DFT results

r²SCAN run on L12 MnNi3 (No. 221), Ge dopant on a Ni site (Ge_Ni), 1/24 substitution (remark: doubtful) finished: total spin moment ms of the cell = 43.54 Bohr magnetons
r2SCAN+D4 run on LiAgCl2 (No. 115), Te dopant on a Cl site (Te_Cl), 1/16 substitution finished: total spin moment ms of the cell = 1 Bohr magnetons, maximum local spin moment = 0.399 Bohr magnetons